DFT results

Mg-Pt-In compound Mg3Pt2In [Cmmm, orthorhombic]
functional: r2SCAN
interband ε2 (0.5 eV): 77
interband ε2 (0.75 eV): 57
interband ε2 (1 eV): 41
interband ε2 (1.25 eV): 30
interband ε2 (1.5 eV): 22
interband ε2 (2 eV): 12

lithium chromium chloride Li2CrCl4 [C2/m, monoclinic]
functional: r²SCAN+U
mean Bader basin volume (Li): 3.8 Å³
mean Bader basin volume (Cr): 11.4 Å³
mean Bader basin volume (Cl): 29.8 Å³

In2HfI2Cl4 [C2/m, monoclinic]
functional: r²SCAN+rVV10
field gradient Vzz (Cl): 3.87 ×10²¹ V/m²
field gradient's asymmetry (Cl): 0.45
quadrupole coupling size (Cl): 7.64 MHz
highest NQR line (Cl): 3.95 MHz

gadolinium iron cobalt silicide GdFeCoSi2 [I-4m2, tetragonal]
functional: r2SCAN
nearest neighbours (Co–Si): 2.27 Å
nearest neighbours (Fe–Si): 2.27 Å
nearest neighbours (Gd–Si): 3.07 Å

Sr-Au-Sn compound Sr3Au2Sn4 [C2/m, monoclinic]
functional: r2SCAN
remark: metallic, and in good metals electrons carry most of the heat
bulk over shear modulus: 1.90
longitudinal sound speed: 3.40 km/s
transverse sound speed: 1.89 km/s
mean sound speed: 2.11 km/s
Debye temperature: 205 K
minimum lattice thermal conductivity: 0.43 W/(m K)

calcium platinum zinc germanide Ca2PtZn3Ge4 [P-4m2, tetragonal]
functional: r2SCAN
mean Bader charge (Ca): 1.42 e
mean Bader charge (Pt): -1.10 e
mean Bader charge (Zn): 0.04 e
mean Bader charge (Ge): -0.47 e

Ti-Ir-Cu compound TiIrCu [Cmcm, orthorhombic]
functional: r2SCAN
formation energy: -0.54 eV per atom

barium iron chloride BaFe2Cl8 [C2/c, monoclinic]
functional: r²SCAN+U+rVV10
electrons per atom (filled shells, Ba 5p): 6.0
band centre from the valence band top (filled shells, Ba 5p): -10.61 eV
electrons per atom (filled shells, Fe 3d): 5.8
band centre from the valence band top (filled shells, Fe 3d): -5.14 eV
electrons per atom (filled shells, Cl 3p): 5.6
band centre from the valence band top (filled shells, Cl 3p): -1.32 eV

Mg2Zr [I4/mmm]
functional: r2SCAN
electrons per atom (filled shells, Zr 4d): 3.5
band centre from the Fermi level (filled shells, Zr 4d): -1.27 eV

K2Ge(IO3)6 [R-3, rhombohedral]
functional: r2SCAN
bulk modulus: 30 GPa

Ag-Sn compound Ag2Sn [I4/mmm, tetragonal]
functional: r2SCAN
mean Bader basin volume (Ag): 19.1 Å³
mean Bader basin volume (Sn): 21.6 Å³

La6Ga2N [C2/m]
functional: r2SCAN
quadrupole coupling size (N): 0.053 MHz
highest NQR line (N): 0.051 MHz

FrTaBr6 [C2/c]
functional: r²SCAN+rVV10
formation energy: -1.36 eV per atom

peretaite (CaSb4O4(SO4)2(OH)2·2H2O)
functional: r²SCAN+rVV10
shear modulus: 21.3 GPa
Young's modulus: 55.6 GPa
Poisson ratio: 0.30
density: 4.14 g/cm³
hydrostatic bulk modulus: 44.8 GPa
universal anisotropy index: 1.3
lab value: density 3.8 g/cm³ (peretaite)

Cu6AuGa2 [Immm]
functional: r2SCAN
states at the Fermi level: 0.29 per eV per atom

calcium gallium bromide CaGa2Br6 [R3, rhombohedral]
functional: r²SCAN+rVV10
volume: 31.9 Å³ per atom

C12H17N3O7 [P-1, triclinic]
functional: r²SCAN+rVV10 shifted to the HSE06 gap
refractive index at 589 nm (at 44° from a): 1.49
refractive index at 589 nm (at 62° from c): 1.85
refractive index at 589 nm (at 30° from c): 2.18

rubidium cobalt telluride Rb2CoTe2 [Ibam, orthorhombic]
functional: r²SCAN+rVV10 shifted to the HSE06 gap
onset of direct absorption at 1 per μm: 2.82 eV
theoretical onset above band gap: 0.00 eV
onset of direct absorption at 10 per μm: 2.83 eV
direct absorption at 589 nm: 0.00 per μm
efficiency of an ideal solar cell 0.5 μm thick by direct absorption: 6.8 %

V-W-Ru compound V2WRu [P4/mmm, tetragonal]
functional: r2SCAN
field gradient Vzz (V): -1.98 ×10²¹ V/m²
field gradient's asymmetry (V): 0.96
quadrupole coupling size (V): 2.49 MHz
highest NQR line (V): 0.480 MHz
field gradient Vzz (W): -15.3 ×10²¹ V/m²
field gradient's asymmetry (W): 0.00

ZrS2Cl2 [C2/m]
functional: r²SCAN+rVV10
electron mass (along [101]): 1.1 m_e
electron mass (along b): 9.7 m_e
electron mass (along [10−1]): 16 m_e

Ba2Pt6SiB [R-3m]
functional: r2SCAN
absorption of a small sphere in water (400 to 700 nm): 17 μm²/μm³
absorption of a small sphere in water (700 to 1350 nm): 5.2 μm²/μm³

cesium barium plutonium oxide CsBa2PuO5 [Immm, orthorhombic]
functional: r²SCAN+U
electrons per atom (filled shells, Pu 5f): 4.7
band centre from the valence band top (filled shells, Pu 5f): -1.39 eV
electrons per atom (filled shells, O 2p): 5.0
band centre from the valence band top (filled shells, O 2p): -1.77 eV

potassium lithium copper fluoride K2LiCu3F12 [C2, monoclinic]
functional: r²SCAN shifted to the HSE06 gap
refractive index at long wavelengths: 1.69
electronic permittivity: 2.86
refractive index at 589 nm: 1.79
birefringence at long wavelengths: 0.059
birefringence at 589 nm: 0.114
Abbe number: 7.0

zirconium copper arsenide Zr2CuAs [P2_1/m, monoclinic]
functional: r2SCAN
elastic constant (C11): 265 GPa
elastic constant (C12): 90.0 GPa
elastic constant (C13): 85.7 GPa
elastic constant (C22): 240 GPa
elastic constant (C23): 108 GPa
elastic constant (C33): 212 GPa

holmium tungsten boride HoWB4 [Pbam, orthorhombic]
functional: r2SCAN
remark: 4f levels left out
gap slope with pressure: -6.1 meV/GPa
theoretical gap slope with log volume: 1.42 eV
theoretical least direct gap slope with log volume: 0.70 eV
hydrostatic bulk modulus: 233 GPa

BaSi7N10 [Pc, monoclinic]
functional: r²SCAN + SOC
valence spin splitting: 0.00 meV
conduction spin splitting: 0.00 meV

CrV3Sb2(PO4)6 [P1]
functional: r²SCAN+U
electron effective mass: 45.00 electron masses

titanium antimonide Ti2Sb [Pnma, orthorhombic]
functional: r2SCAN
interband ε2 (0.5 eV): 68
interband ε2 (0.75 eV): 35
interband ε2 (1 eV): 30
interband ε2 (1.25 eV): 27
interband ε2 (1.5 eV): 25
interband ε2 (2 eV): 19

KNaGeF6 [Pnma, orthorhombic]
functional: r2SCAN
distance to the next valence band: 0.00 eV

Pt3Ga2Ge [P21/m]
functional: r2SCAN
plasma frequency: 4.54 eV
rms Fermi velocity: 7.27 ×10⁵ m/s
resistivity times mean free path: 18.4 ×10⁻¹⁶ Ω m²
lowest plasma frequency: 2.93 eV
highest plasma frequency: 6.17 eV
resistivity times mean free path along best axis: 10.2 ×10⁻¹⁶ Ω m²

spinel Sn3N4 [Fd-3m], 119Sn Mössbauer spectrum
functional: r2SCAN
mean isomer shift against CaSnO3 or SnO2: 0.68 mm/s

C12H14IN6O2S [P-1, triclinic]
functional: r²SCAN+rVV10
quadrupole coupling size (I): 71.7 MHz
highest NQR line (I): 19.3 MHz